a regular Al-O bond near the interface of Al2O3 on As-terminated In0.5Ga0.5As(001), 1.0 Å into the amorphous Al2O3 from interface 1, the upper As-terminated (001) face of In0.5Ga0.5As against Al2O3, total charge 0, reaction: Al-O + H2O → Al-OH + H-O / r2SCAN+rVV10 + transition-state theory with a kT/h prefactor (remark: one path at one site in one model; the bonds that change differ from those named; not checked against measurements) / base-10 logarithm of the reverse rate constant (s⁻¹) including zero-point energy at 125 °C -20.0 / base-10 logarithm of the reverse rate constant (s⁻¹) including zero-point energy at 400 °C -6.3
germanium dangling bond with two Si back-bonds and one Ge back-bond near the SiO$_2$/Si$_{0.5}$Ge$_{0.5}$(001) interface, Si$_{0.5}$Ge$_{0.5}$ relaxed, 0.9 Å into the Si0.5Ge0.5 from interface 1, total charge 0, reaction: Ge• + HF → Ge-F + H / r2SCAN + transition-state theory with a kT/h prefactor (remark: one path at one site in one model; the released atom ends up bonded, not free; the products have a lower arrangement; not checked against measurements) / base-10 logarithm of the reverse rate constant (s⁻¹) including zero-point energy at 125 °C 2.2 / base-10 logarithm of the reverse rate constant (s⁻¹) including zero-point energy at 400 °C 6.8